Calculated properties

CoPdNi (space group I4mm), (110) surface, 7.3 Å film by MACE-MPA-0 (machine-learned potential) => specific surface energy 1.84 J/m^2
tetragonal AgCsO (space group I4/mmm), lead incorporated on the silver sublattice, 25% Pb-doped by r²SCAN => net spin magnetisation per cell 1 Bohr magnetons, largest local magnetic moment (spin contribution) 0.372 Bohr magnetons
layered hexagonal AlN by PBE => calculated band gap 3.25 eV; vs lab value: AlN (phase not stated): band gap 6.2 eV (extrapolated to 0 K, Varshni fit)
Ta2O5 (space group Cmmm), (010) surface, 6.6 Å film by PBE => specific surface energy 0.63 J/m^2
β-Sn₃N₄ (space group P6₃/m), neutral lithium interstitial defect, nitrogen-rich, 28 atoms/cell by PBE+D3 (remark: doubtful: it includes the strain energy of another functional's geometry) => defect formation energy -1.40 eV
(001) AlScO₃ perovskite surface (space group Pnma), t_film = 4.9 Å by PBEsol => avg. NN distance r_NN 1.881 Å, film thickness measured between the outermost atomic centers 4.021 Å, separation of the closest pair of atoms 1.825 Å
(110) CsCl-type CoBe surface, t_film = 3.6 Å by PBEsol => near-Fermi-level density of states (DOS, window half-width ≈ 0.2 eV) 1.262 states/eV per atom, spin polarisation in the vicinity of the Fermi level -67.86 %, largest local magnetic moment (spin contribution) 1.060 Bohr magnetons
(112̄0) rhombohedral Ti₂CN surface (space group R3̄m), t_film = 9.1 Å by vdW-DF2 (remark: doubtful: it includes the strain energy of another functional's geometry) => specific surface energy 2.92 J/m^2
H4Pb2CuO4Cl2 (space group P4mm), neutral Cl vacancy (4-fold site), 26-atom cell, from the pure elements by PBEsol => defect formation energy 2.71 eV
Fe (space group Fm-3m) by LDA (remark: doubtful) => bulk elastic modulus 344 GPa; vs lab value: Fe (Im-3m): bulk modulus 170 GPa (293 K)
orthorhombic YbH₂ (space group Pnma), lutetium incorporated on the ytterbium sublattice, 1 out of 16 by PBEsol => substitution energy 0.55 eV
monoclinic ordered LaCl₁.₅Br₁.₅ (space group Pm), selenium incorporated on the chlorine sublattice (next to 4 Br, 4 Cl and 3 La), 16.7% Se-doped by HSE06 => calculated widest gap in the density of states around E_F 2.669 eV, calculated gap between the highest occupied and lowest unoccupied levels 1.545 eV, net spin magnetisation per cell 1 Bohr magnetons, largest local magnetic moment (spin contribution) 0.509 Bohr magnetons